Calculated properties

Q: What does r2SCAN+U give for Cr1 O3 V1 (space group R32)?
A: The net spin moment is 0.00 μ_B/atom.

Q: What does r2SCAN+rVV10 give for F8 Mg1 Mo1 (space group P2_1)?
A: The density is 3.38 g/cm3, the signed distance to the hull of all other phases (positive above) is 38 meV per atom and the cohesive energy (E_coh) is 4.51 eV/atom.

Task: estimate the r2SCAN+U result for Hf2TiO5 (space group P-1).
Answer: net spin moment 0.00 μ_B/atom

Task: estimate the r2SCAN+rVV10 result for Ca1 Rb1 Sb1 (space group P4/nmm).
Answer: volume 40.3 Å³/atom